Computed values

- MnSn(BO3)2 (R-3): r2SCAN+U NN B–O separation 1.38 Å, NN Sn–O separation 2.07 Å, NN Mn–O separation 2.21 Å
- YAsSe (Pnma): r²SCAN minimum As–As interatomic distance 2.56 Å, NN Y–Se separation 2.89 Å
- Nd2Be2SiO7 (P-421m): r²SCAN NN Be–O separation 1.57 Å, NN Si–O separation 1.64 Å, NN Nd–O separation 2.35 Å
- Ca4Al6O12(SO4) (I-4): r²SCAN NN S–O separation 1.48 Å, NN Al–O separation 1.73 Å, NN Ca–O separation 2.29 Å
- Mg2InSbO6 (R3): r²SCAN NN Sb–O separation 1.98 Å, NN Mg–O separation 2.02 Å, NN In–O separation 2.10 Å
- AgBSe2 (C2/c): r2SCAN+rVV10 NN B–Se separation 2.07 Å, NN Ag–Se separation 2.63 Å
- PbB2O3F2 (P31m): r²SCAN NN B–F separation 1.46 Å, NN B–O separation 1.46 Å, NN Pb–O separation 2.41 Å
- FrFeCl3 (C2/c): r2SCAN+U+rVV10 NN Fe–Cl separation 2.45 Å, NN Fr–Cl separation 3.64 Å
- YbCrTeO6 (P-31c): r2SCAN+U NN Te–O separation 1.93 Å, NN Cr–O separation 1.98 Å, NN Yb–O separation 2.27 Å
- V3CAs (Cmcm): r²SCAN NN V–C separation 1.96 Å, NN V–As separation 2.52 Å
- CaP6N12H4 (Cmce): r²SCAN NN N–H separation 1.02 Å, NN P–N separation 1.59 Å, NN Ca–N separation 2.50 Å
- NdCuOTe (P4/nmm): r²SCAN NN Nd–O separation 2.36 Å, NN Cu–Te separation 2.65 Å
- Tl2PaF7 (C2/c): r²SCAN NN Pa–F separation 2.17 Å, NN Tl–F separation 2.74 Å
- RuP2O7 (P-1): r²SCAN NN P–O separation 1.51 Å, NN Ru–O separation 1.94 Å
- BaB2S4 (Cc): r²SCAN NN B–S separation 1.79 Å, NN Ba–S separation 3.22 Å
- ilmenite ZnSnO3: r²SCAN NN Zn–O separation 2.03 Å, NN Sn–O separation 2.04 Å
- Nd2MgIrO6 (P2_1/c): r²SCAN NN Ir–O separation 1.99 Å, NN Mg–O separation 2.04 Å, NN Nd–O separation 2.37 Å
- Cd2ZnS3 (Imm2): r²SCAN NN Zn–S separation 2.33 Å, NN Cd–S separation 2.53 Å
- Pd2OCl2 (I41/amd): r²SCAN NN Pd–O separation 2.01 Å, NN Pd–Cl separation 2.34 Å
- Li2AlO(BO3) (P21/c): r²SCAN NN B–O separation 1.34 Å, NN Al–O separation 1.73 Å, NN Li–O separation 1.91 Å
- Li8SnO6 (R-3): r²SCAN NN Li–O separation 1.87 Å, NN Sn–O separation 2.09 Å
- Zn2GeS4 (I-42m): r²SCAN NN Ge–S separation 2.22 Å, NN Zn–S separation 2.34 Å
- MnH2CPO6 (C2/m): r2SCAN+U NN H–O separation 0.99 Å, NN C–O separation 1.25 Å, NN P–O separation 1.52 Å, NN Mn–O separation 2.15 Å
- Ag6PtF12 (R-3): r²SCAN NN Pt–F separation 1.95 Å, NN Ag–F separation 2.18 Å